DFT results

compound  symmetry  system  theory  remark  ionization potential [eV]  experimental value
(0001) α-quartz GeO2 surface  -  film thickness 9.4 Å  DFT (LDA)  -  8.39  -
GaAlP2  P3m1  (11-20) surface, 7.8 Å film  DFT-PBEsol  -  5.66  -
LiAlPI  R3m  (11-20) surface, 4.2 Å film  DFT (LDA)  doubtful: the cells may differ in a second way, such as a distortion that only some of them made, so their differences needn't come from the stated change  5.48  -
(11-20) CaHfNP surface  R3m, rhombohedral  film thickness 5.3 Å  DFT-PBE  -  4.10  -
(0001) beta-Si3N4 surface  -  film thickness 5.8 Å  DFT (r2SCAN)  -  6.36  -
CdCl2  R-3m  sheet, 3 layers  PBE+D3(BJ)  -  7.96  -
(11-20) Ba2AgAuBi2 surface  P-6m2, hexagonal  film thickness 5.0 Å  DFT-PBE  -  3.58  -
chalcopyrite CuGaS2  I-42d  (110) surface, 9.5 Å film  DFT (LDA)  -  5.46  -
(001) α-PbF2 surface  -  film thickness 11.5 Å  DFT (r2SCAN)  -  6.60  -
(0001) ilmenite-type ZnTiO3 surface  R-3, rhombohedral  film thickness 9.2 Å  DFT (LDA)  -  6.67  -
W2MoS5Se  -  sheet  WC  doubtful  5.95  -
(11-20) Ge3C surface  P3m1, trigonal  film thickness 7.1 Å  PBE+D3(BJ)  -  4.35  -
(11-20) GaAlNP surface  P3m1, trigonal  film thickness 5.3 Å  DFT (r2SCAN)  -  5.63  -
In3Al2P3As2  R3m  (11-20) surface, 8.2 Å film  PBEsol+D3(BJ)  -  5.41  -
stishovite (SiO2)  -  (001)-oriented surface, film thickness 8.0 Å  HSE06@PBE  -  8.20  SiO2 (amorphous): ionisation energy = 9.4 eV
ZnSe  -  (10-10)-oriented slab, about 10 Å thick, with tellurium in place of the outermost selenium  DFT-PBEsol  -  4.85  -
(11-20) CdZn4Se3Te2 surface  R3m, rhombohedral  film thickness 4.2 Å  DFT-PBEsol  -  5.64  -
monoclinic GeP  -  two-dimensional structure, 1-layer-thick film  rev-vdW-DF2  -  5.80  -
MoW2Te6  -  sheet  RPBE  -  4.64  -
(110) ZrGeTe4 surface  Cmc21, orthorhombic  film thickness 7.7 Å  DFT-PBE  -  4.73  -
(10-10) Al2GaB3N3P3 surface  P31m, trigonal  film thickness 9.6 Å  DFT (r2SCAN)  -  5.23  -
In2SeS  R3m, rhombohedral  two-dimensional structure, N = 3 layers  BLYP+D3(BJ)  doubtful  5.63  -
ZrO2  P42/nmc  (100) surface, 7.2 Å film  HSE06@PBE  -  7.23  -
(110) InSb-I surface  -  film thickness 6.8 Å  hybrid DFT (HSE06)  -  4.92  ionisation energy = 4.77 eV (single crystal, (110) face, photoelectric threshold)